Calculations on V4W5Mo2 [C2/m] with r²SCAN yield a V/N of 15 Å³/atom.
With GGA-PBEsol, we obtain for Ti₄MoCo [Cmmm, orthorhombic] (remark: 28% if the elements aren't told apart) a percentage of total facet area from the dominant form in the equilibrium morphology of 20 %.
Calculations on the (201) surface of Ti3Ge2 [P4/mbm] with r²SCAN yield a γ_surf of 1.8 J m⁻².
Calculations on InGeSe3 [P-31m] with vdW-DF3-opt2 yield a heat of formation of -0.4 eV atom⁻¹.